When the gas-phase reaction AlMe2(OEt) → AlMe2 + OEt is calculated with PBE0-D3(BJ), the initial-state Al-O bond length for the ligand that is lost is 1.698 Å, the total WMBO to the leaving ligand is 0.81, the relaxed bond force constant k_relaxed for the bond that dissociates is 384 N/m, the q_Bader(leaving ligand) in the reactant is -0.85 e and the bond snapping energy (electronic, unrelaxed fragments) is 482 kJ mol⁻¹.
When the gas-phase reaction AlCl2(O2CH) → AlCl2 + O2CH is calculated with PBE0-D3(BJ), the initial-state Al-O bond length for the ligand that is lost is 1.890 Å, the total WMBO to the leaving ligand is 0.78, the q_Bader(leaving ligand) in the reactant is -0.85 e and the bond snapping energy (electronic, unrelaxed fragments) is 567 kJ mol⁻¹.
When the gas-phase reaction Al(hfac)3 → Al(hfac)2 + hfac (hfac: hexafluoroacetylacetonato) is calculated with PBE0-D3(BJ), the initial-state Al-O bond length for the ligand that is lost is 1.881 Å, the total WMBO to the leaving ligand is 0.83, the q_Bader(leaving ligand) in the reactant is -0.87 e and the bond snapping energy (electronic, unrelaxed fragments) is 634 kJ mol⁻¹.
We ran PBE0-D3(BJ) on the gas-phase reaction Al(dmap)3 → Al(dmap)2 + dmap (dmap: 1-dimethylamino-2-propoxo) and found that its initial-state Al-O bond length for the ligand that is lost is 1.735 Å, its initial-state Al-N bond length for the ligand that is lost is 4.043 Å, its total WMBO to the leaving ligand is 0.65, its relaxed bond force constant k_relaxed for the bond that dissociates is 296 N/m, its q_Bader(leaving ligand) in the reactant is -0.85 e and its bond snapping energy (electronic, unrelaxed fragments) is 525 kJ mol⁻¹.
We ran PBE0-D3(BJ) on the gas-phase reaction AlBr3(thf) → AlBr3 + THF (thf: tetrahydrofuran) and found that its initial-state Al-O bond length for the ligand that is lost is 1.889 Å, its total WMBO to the leaving ligand is 0.38, its relaxed bond force constant k_relaxed for the bond that dissociates is 155 N/m, its q_Bader(leaving ligand) in the reactant is 0.00 e and its bond snapping energy (electronic, unrelaxed fragments) is 191 kJ mol⁻¹.